Calculated properties

Ru<sub>3</sub>SnC in Pm-3m; DFT (PBEsol); formation energy: 0.02 eV/atom
Ba<sub>2</sub>FeTaO<sub>6</sub> in P4/mmm; DFT (PBEsol); formation energy: -2.62 eV/atom
Sr2Zr2P3Cl3 in Amm2; DFT (PBE); formation energy: -1.39 eV/atom
LaCoSb<sub>3</sub> in C2/m; DFT (PBEsol); formation energy: -0.43 eV/atom
CuAu<sub>3</sub> in Pm-3m; SevenNet-l3i5 (machine-learned potential); formation energy: -0.02 eV/atom; vs experimental value: CuAu3 (phase not stated): formation enthalpy = -16.1 kJ/mol (298 K)
TiWTe<sub>8</sub> in P422; DFT (PBE); formation energy: -0.19 eV/atom
Co<sub>2</sub>Pt<sub>3</sub>Si<sub>10</sub> in I4/mmm; MACE-MPA-0 (machine-learned potential); formation energy: -0.42 eV/atom
ordered In<sub>0.5</sub>Al<sub>0.5</sub>N in P4/mmm; DFT (PBEsol); formation energy: -0.32 eV/atom
Nb<sub>5</sub>CN<sub>4</sub> in R-3m; DFT (r2SCAN); formation energy: -1.04 eV/atom
TiAsCl in P3m1; optB88-vdW; formation energy: -1.08 eV/atom
CaZrCd4Sb4 in P2/m; DFT (PBE) (remark: doubtful: it includes the strain energy of another functional's geometry); formation energy: -0.22 eV/atom
ordered Hf<sub>0.2</sub>Zr<sub>0.8</sub>S<sub>2</sub> in R-3m; DFT (PBEsol); formation energy: -1.39 eV/atom